PBEsol+SOC run on Zr2TiPtSi4 (space group Pm), Zn substituting for Si (next to 2 Si, 2 Ti and 3 Zr), 25% Zn finished: density of states within about 0.4 eV of the Fermi energy = 0.477 states/eV per atom
PBE0@PBE run on Ge₃N₄ (space group I4̄3d), point defect Nᵢ⁰, simulation box of 28 atoms (remark: doubtful) finished: computed largest eigenvalue gap in the neighborhood of the Fermi level = 2.101 eV